Calculated properties

We ran DFT-LDA on CdSn3S2Se2 [R-3m] (biaxially strained by +0.5% in the (0001) plane) and found that its mean atomic volume is 23.3 Å³ per atom.